First-principles data

Crystal; Symmetry; Theory; Result; lab value
Zr3Ir4; R-3; r2SCAN; "density ρ 14.25 g/cc; decomposition energy ΔEd (compound minus competing phases) 75 meV atom⁻¹; cohesive energy per atom 7.36 eV/atom; electronic density of states at the Fermi level N(EF) 0.65 per eV per atom"; -
rhombohedral Zr₂₆Pd₂₇Sn₂₅; R3, rhombohedral; r2SCAN; "density ρ 8.18 g/cc; decomposition energy ΔEd (compound minus competing phases) 33 meV atom⁻¹; cohesive energy per atom 5.19 eV/atom; electronic density of states at the Fermi level N(EF) 0.18 per eV per atom"; -
MnAt2; P-3m1; r2SCAN+rVV10; "density ρ 7.24 g/cc; decomposition energy ΔEd (compound minus competing phases) -247 meV atom⁻¹"; -
Nb2Mo2O11; Imm2; r2SCAN+rVV10; "density ρ 4.70 g/cc; decomposition energy ΔEd (compound minus competing phases) 32 meV atom⁻¹; cohesive energy per atom 6.24 eV/atom"; -
K2Nd18Te21; P-3; r2SCAN+rVV10; "density ρ 6.60 g/cc; decomposition energy ΔEd (compound minus competing phases) 6 meV atom⁻¹; electronic density of states at the Fermi level N(EF) 0.45 per eV per atom"; -
monoclinic BiSbO₂S; P2₁/m, monoclinic; r2SCAN+D4; "density ρ 6.55 g/cc; decomposition energy ΔEd (compound minus competing phases) 34 meV atom⁻¹"; -
cubic Ta₂FeCo₃Al₂; Pn3̄m, cubic; r2SCAN; "density ρ 10.38 g/cc; decomposition energy ΔEd (compound minus competing phases) 20 meV atom⁻¹; cohesive energy per atom 5.67 eV/atom; electronic density of states at the Fermi level N(EF) 0.22 per eV per atom"; -
MgSiSb2; I-42d; r2SCAN+rVV10; "density ρ 4.11 g/cc; decomposition energy ΔEd (compound minus competing phases) 111 meV atom⁻¹; cohesive energy per atom 3.15 eV/atom"; -
orthorhombic KBa₃(CN₂)(N₃)F₄; Cmme, orthorhombic; r2SCAN+rVV10; "density ρ 4.10 g/cc; decomposition energy ΔEd (compound minus competing phases) 24 meV atom⁻¹; cohesive energy per atom 5.20 eV/atom"; -
cubic Y₂Ni₂O₇; Fd3̄m, cubic; r2SCAN+U; "density ρ 5.73 g/cc; decomposition energy ΔEd (compound minus competing phases) 69 meV atom⁻¹"; -
monoclinic LiZn₂BO₄; Pc, monoclinic; r2SCAN; "density ρ 4.70 g/cc; decomposition energy ΔEd (compound minus competing phases) 26 meV atom⁻¹; cohesive energy per atom 4.81 eV/atom"; -
hexagonal CrGe₂; P6₂22, hexagonal; r2SCAN; "density ρ 7.10 g/cc; decomposition energy ΔEd (compound minus competing phases) 187 meV atom⁻¹; cohesive energy per atom 3.56 eV/atom; electronic density of states at the Fermi level N(EF) 0.45 per eV per atom"; -
bixbyite thulia; -; HSE06; "density ρ 9.14 g/cc; decomposition energy ΔEd (compound minus competing phases) -658 meV atom⁻¹"; density = 8.77 g/cm³ (cubic)
hexagonal BaNb₁₆V₉Cr₁₂Si₈; P6̄m2, hexagonal; r2SCAN; "density ρ 6.87 g/cc; decomposition energy ΔEd (compound minus competing phases) 121 meV atom⁻¹; cohesive energy per atom 5.17 eV/atom; electronic density of states at the Fermi level N(EF) 0.55 per eV per atom"; -
monoclinic Li₄Ga₂RhTi₄IrO₁₆; P2₁, monoclinic; r2SCAN; "density ρ 5.28 g/cc; cohesive energy per atom 5.62 eV/atom"; -
monoclinic In₅Ga₂N₇; P2₁, monoclinic; r2SCAN; "density ρ 6.76 g/cc; decomposition energy ΔEd (compound minus competing phases) 15 meV atom⁻¹; cohesive energy per atom 3.90 eV/atom"; -